Calculated properties

When subsurface interstitial H under the Si-terminated MnP-type RhSi(011) surface (axes b < a < c, the most weakly bound atom of an adsorbed layer of 10.1 H atoms/nm² (8 per cell), with the others left on the surface, most stable site 2.15 to 4.3 Å deep) is calculated with rev-vdW-DF2, the H z-coordinate relative to the top atoms of the clean slab (positive towards vacuum) is -4.28 Å, the shortest H–Rh distance is 1.81 Å, the shortest H–Si distance is 2.20 Å, the shortest distance from this hydrogen atom to another hydrogen atom of the layer is 6.38 Å and the Bader effective charge of H is -0.09 e. When the transition state for diffusion of H into the Sc-terminated ScSi(010) surface (axes c < a < b, the most weakly bound atom of an adsorbed layer of 10.3 H atoms/nm² (6 per cell), with the others left on the surface, between its most stable site up to 2.15 Å deep and that 2.15 to 4.3 Å deep) is calculated with rev-vdW-DF2, the H z-coordinate relative to the top atoms of the clean slab (positive towards vacuum) is -2.41 Å, the shortest H–Si distance is 1.68 Å, the shortest H–Sc distance is 1.93 Å, the shortest distance from this hydrogen atom to another hydrogen atom of the layer is 3.97 Å and the Bader effective charge of H is -0.72 e. We ran rev-vdW-DF2 on the transition state for diffusion of H into the Si/Ti-terminated C54-TiSi2(131) surface (axes a < b < c, the most weakly bound atom of an adsorbed layer of 9.5 H atoms/nm² (7 per cell), with the others left on the surface, between its most stable site on the surface and that up to 2.15 Å deep) and found that its H z-coordinate relative to the top atoms of the clean slab (positive towards vacuum) is -0.51 Å, its shortest H–Si distance is 1.70 Å, its shortest H–Ti distance is 1.85 Å, its shortest distance from this hydrogen atom to another hydrogen atom of the layer is 2.91 Å and its Bader effective charge of H is -0.61 e.